Simulation summary

Calculations on dititanium trioxide [C2/m] with r2SCAN+U yield a 3d orbital population per Ti atom (occupied states) of 2.1, a band center ε_3d − E_VBM of occupied Ti states of -3.77 eV, a 2p orbital population per O atom (occupied states) of 5.0 and a band center ε_2p − E_VBM of occupied O states of -5.38 eV.
Calculations on NaAg2TcCl8 [P2/m] with r2SCAN+rVV10 yield a 4d orbital population per Ag atom (occupied states) of 9.7, a centre of gravity of the occupied Ag 4d states with respect to the Fermi energy of -2.78 eV, a 4d orbital population per Tc atom (occupied states) of 5.1, a centre of gravity of the occupied Tc 4d states with respect to the Fermi energy of -3.58 eV, a 3p orbital population per Cl atom (occupied states) of 5.4 and a centre of gravity of the occupied Cl 3p states with respect to the Fermi energy of -2.94 eV.
With r²SCAN, we obtain for LaPtAu [C2/m] a 5d orbital population per La atom (occupied states) of 2.1, a centre of gravity of the occupied La 5d states with respect to the Fermi energy of -3.02 eV, a 4f orbital population per La atom (occupied states) of 0.2, a centre of gravity of the occupied La 4f states with respect to the Fermi energy of -2.54 eV, a 5d orbital population per Pt atom (occupied states) of 9.0 and a centre of gravity of the occupied Pt 5d states with respect to the Fermi energy of -3.10 eV.
Calculations on Hf3Zr4Fe2 [P-1] with r²SCAN yield a 5d orbital population per Hf atom (occupied states) of 3.1, a centre of gravity of the occupied Hf 5d states with respect to the Fermi energy of -1.72 eV, a 4d orbital population per Zr atom (occupied states) of 3.1, a centre of gravity of the occupied Zr 4d states with respect to the Fermi energy of -1.50 eV, a 3d orbital population per Fe atom (occupied states) of 6.9 and a centre of gravity of the occupied Fe 3d states with respect to the Fermi energy of -1.91 eV.
Calculations on RbLaZnS3 [Cmcm] with r2SCAN+rVV10 yield a 4p orbital population per Rb atom (occupied states) of 6.0, a band center ε_4p − E_VBM of occupied Rb states of -9.72 eV, a 5d orbital population per La atom (occupied states) of 1.8, a 4f orbital population per La atom (occupied states) of 0.2, a band center ε_4f − E_VBM of occupied La states of -0.72 eV and a 3d orbital population per Zn atom (occupied states) of 10.
Calculations on SrPdCuGa2 [P4/nmm] with r²SCAN yield a 4d orbital population per Pd atom (occupied states) of 9.3, a centre of gravity of the occupied Pd 4d states with respect to the Fermi energy of -3.42 eV, a 3d orbital population per Cu atom (occupied states) of 9.7, a centre of gravity of the occupied Cu 3d states with respect to the Fermi energy of -3.23 eV, a 4s orbital population per Ga atom (occupied states) of 1.4 and a centre of gravity of the occupied Ga 4s states with respect to the Fermi energy of -6.23 eV.
With r²SCAN, we obtain for Ti2CrNiRh2Al2 [P-4m2] a 4d orbital population per Rh atom (occupied states) of 8.3, a centre of gravity of the occupied Rh 4d states with respect to the Fermi energy of -3.64 eV, a 3p orbital population per Al atom (occupied states) of 2.5 and a centre of gravity of the occupied Al 3p states with respect to the Fermi energy of -3.61 eV.
Calculations on TiCrNi14 [P4/mmm] with r²SCAN yield a 3d orbital population per Ti atom (occupied states) of 3.0, a centre of gravity of the occupied Ti 3d states with respect to the Fermi energy of -2.90 eV, a 3d orbital population per Cr atom (occupied states) of 5.1, a centre of gravity of the occupied Cr 3d states with respect to the Fermi energy of -2.60 eV, a 3d orbital population per Ni atom (occupied states) of 8.8 and a centre of gravity of the occupied Ni 3d states with respect to the Fermi energy of -2.28 eV.